Computed values

At the r²SCAN shifted to the HSE06 gap level, In3BiSr2O8 (R3m, no. 160) shows a static refractive index n(0) of 2.01, a clamped-ion dielectric permittivity ε(∞) of 4.04, a refractive index n (λ = 589 nm) of 2.08, an optical birefringence (λ → ∞) of 0.039, an optical birefringence at 589 nm of 0.032 and an Abbe number Vd of 18.

According to DFT (r2SCAN), Al4Ga2PtY (P4/mmm, no. 123) has a per-atom electron population of the occupied Y(4d) states of 2.0, an EF-referenced center of mass of the occupied Y 4d partial DOS of -2.70 eV, a per-atom electron population of the occupied Pt(5d) states of 9.0, an EF-referenced center of mass of the occupied Pt 5d partial DOS of -4.96 eV, a per-atom electron population of the occupied Ga(4s) states of 1.0 and an EF-referenced center of mass of the occupied Ga 4s partial DOS of -7.55 eV.

According to DFT (r2SCAN), CaBa2F8 (C2/m, no. 12) has a spontaneous magnetization of 0.13 T and a spin polarization of the density of states at the Fermi level of -100 %.

At the DFT (r2SCAN) level, Co6UGe6 (P6/mmm, no. 191) shows an unscreened Drude ħω_p of 3.01 eV, a lowest of the three principal unscreened plasma energies of 1.77 eV, a lowest volume plasmon energy Ep of 19.26 eV, an opaque-surface solar absorptance α_sol of 46 %, a luminous transmittance of a 10 nm thick film of 25 % and a spectral extent of optical hyperbolicity of 0.17 eV.

At the DFT (r2SCAN) level, BiCu4Sr (F-43m, no. 216) shows a volume per atom of 17.7 Å³ per atom.

According to DFT (r2SCAN), Cr4GaS8 (F-43m, no. 216) has an ε1 at 633 nm of 10 and an absorptive part ε2 of the complex permittivity for 633 nm light of 4.4.

At the DFT (r2SCAN) level, Ru7Hf4Si6 (Im-3m, no. 229) shows a DOS(EF) (with SOC) of 0.37 per eV per atom and a binding energy per atom relative to free atoms (SOC included) of 6.39 eV/atom.

According to r²SCAN+U+rVV10, C10H18MnN4O10 (C2/m, no. 12) has an electric field gradient Vzz at Mn of -0.97 ×10²¹ V/m², a Mn quadrupolar asymmetry parameter ηQ of 0.50, a Mn quadrupolar coupling constant CQ (absolute value) of 7.75 MHz and a max. NQR freq. (Mn) of 2.23 MHz.

According to DFT (r2SCAN), NiCo7P4 (Pm, no. 6) has a distance between the nearest cobalt and phosphorus atoms of 2.10 Å and a distance between the nearest nickel and phosphorus atoms of 2.24 Å.

According to DFT (r2SCAN), SnPd9Mg2 (I4mm, no. 107) has a distance between the nearest magnesium and palladium atoms of 2.75 Å, a shortest Pd–Pd distance of 2.76 Å and a distance between the nearest palladium and tin atoms of 2.78 Å.

According to r²SCAN+rVV10, NaZn2InTe4 (I-42m) has a ΔHf of -0.57 eV/atom.

At the DFT (r2SCAN) level, ReYNa2N4 (I212121, no. 24) shows a per-atom electron population of the occupied Y(4d) states of 1.4, a VBM-referenced center of mass of the occupied Y 4d partial DOS of -2.43 eV, a per-atom electron population of the occupied Re(5d) states of 4.2, a VBM-referenced center of mass of the occupied Re 5d partial DOS of -4.16 eV, a per-atom electron population of the occupied N(2p) states of 4.1 and a VBM-referenced center of mass of the occupied N 2p partial DOS of -2.15 eV.

At the DFT (r2SCAN) level, Yb2PdGe6 (Amm2) shows a worst-axis ρ0λ of 51.2 ×10⁻¹⁶ Ω m².

According to r²SCAN+SOC, Al2GaTe3 (C2/m, no. 12) has an energy separation of the spin-split valence bands of 0.00 meV, a linear-in-k valence-band spin-splitting parameter of 0.00 eV Å, a conduction-band spin splitting of 0.00 meV and a linear spin-splitting coefficient of the conduction band of 0.00 eV Å.

According to DFT (r2SCAN), Sc2YNa3S6 (C2/m, no. 12) has a volume per atom of 21.0 Å³ per atom.

At the DFT (r2SCAN) level, Au8Pd4Ca (I4/mmm, no. 139) shows an unscreened plasma frequency of 4.91 eV, an rms band velocity at the Fermi level of 7.36 ×10⁵ m/s, a product of resistivity and mean free path of 15.7 ×10⁻¹⁶ Ω m², an ωp,min of 4.47 eV, a maximum plasma frequency of 5.12 eV and a best-axis ρλ of 15.0 ×10⁻¹⁶ Ω m².

According to r²SCAN+rVV10, Pu2NpRb2Se6 (C2/m, no. 12) has a depth of the opposite-spin VBM below the overall VBM of 1.14 eV and an opposite-spin conduction band edge above the CBM of 0.95 eV.

According to r²SCAN+rVV10 shifted to the HSE06 gap, C3H8ClNO2 (P212121, no. 19) has a real part of the refractive index for E ∥ a at 589 nm of 1.56, a n (E ∥ b, λ = 589 nm) of 1.56 and a RI at 589 nm (along c) of 1.54.

According to DFT (r2SCAN), In4Ga5Sn2 (P2/m) has a DOS(EF) (with SOC) of 0.38 per eV per atom.

According to DFT (r2SCAN), ScRhIrZn (Pmmm) has a scandium 3d density of states at the Fermi energy per eV per scandium atom of 0.23, a rhodium 4d density of states at the Fermi energy per eV per rhodium atom of 0.45, an iridium 5d density of states at the Fermi energy per eV per iridium atom of 0.36 and a zinc 3d density of states at the Fermi energy per eV per zinc atom of 0.014.

At the DFT (r2SCAN) level, InF2 (C2/m) shows an average electron effective mass of 0.58 mₑ.

According to DFT (r2SCAN), FeCoNiIr (Pmmm) has a spontaneous magnetization of 1.51 T and a spin polarization of the density of states at the Fermi level of -33 %.

According to r²SCAN+rVV10, CdRb2CsCl5 (I4/mcm, no. 140) has a volume per atom of 31.6 Å³ per atom.

According to DFT (r2SCAN), Y3Ni2Si3 (Cmcm) has an unscreened Drude ħω_p of 2.59 eV, a lowest of the three principal unscreened plasma energies of 2.04 eV, a lowest volume plasmon energy Ep of 15.63 eV, an opaque-surface solar absorptance α_sol of 51 %, a luminous transmittance of a 10 nm thick film of 29 % and a spectral extent of optical hyperbolicity of 0.00 eV.